Calculated properties

When P at a substitutional site (P_C) in a sheet of carbon (sublattice concentration 1/32) is calculated with RPBE, the VBM depth below vacuum is 4.33 eV.
We ran PBE on the (110) face of Al5Cu3Ni2 (#123) (4.2 Å slab) and found that its workfunction is 4.65 eV.
We ran PBE+D3(BJ) on a two-dimensional structure of titanium(IV) sulfide (#164) (2 layers thick) and found that its workfunction is 5.81 eV.
When a neutral Rb-on-K antisite in KRb2Au3Sb2 (R-3m) (32-atom cell) is calculated with HSE06@PBE, the calculated largest spacing between adjacent energy levels near the Fermi level is 1.557 eV and the calculated ε(lowest unoccupied) − ε(highest occupied) is 1.557 eV.
We ran r²SCAN+SOC on Ag on the Cu site (Ag_Cu) in lanthanum cuprate (#64) (sublattice concentration 1/4) and found that its N(E) within ~0.4 eV of E_F is 0.128 states/eV per atom.
When P on the S site (P_S) in WNbS2Te2 (#187) (doped with 25% phosphorus) is calculated with rev-vdW-DF2, the N(E) within ~0.4 eV of E_F is 0.679 states/eV per atom.
When Hf2GeN2O3 (#36) is calculated with PBEsol, the calculated bandgap is 2.02 eV.
We ran PBEsol on the (10-10) face of AlAg (#166) (4.2 Å slab) and found that its N(E) within ~0.2 eV of E_F is 0.404 states/eV per atom.
When a neutral missing Al atom (v_Al) in AlInO3 (#194) (relative to the pure elements, supercell of 30 atoms) is calculated with MACE-MPA-0 (machine-learned potential), the E_f is 11.17 eV.
When ZnMgO2 (#115) is calculated with LDA, the V/N is 11.6 Å³ per atom.
When the (11-20) face of AlNaSSe (#160) (5.4 Å slab) is calculated with PBE0@PBE, the calculated bandgap is 3.42 eV.
When the (010) face of MnMo (#65) (6.4 Å slab) is calculated with PBE (remark: doubtful: it includes the strain energy of another functional's geometry), the specific surface energy is 2.75 J m⁻².